Computed values

Formula  System  Theory  Result
surface decomposition of CHCHCHCH* to CHCHCHC* + H* on the Si termination of tetragonal-phase MoSi2(112)  -  rev-vdW-DF2  breaking C-H bond distance at the TS 1.52 Å; ν_imag of the transition state (magnitude, slab frozen) 794 cm⁻¹; Q_ads^TS (Bader, net) -2.15 e; ΔZPE‡ (forward) -0.15 eV
gaseous Ga(vinyl)  name: vinylgallium  ωB97M-V//ωB97X-D3(BJ)  RMS radius of the orbital vacated by vertical ionization 1.9 Å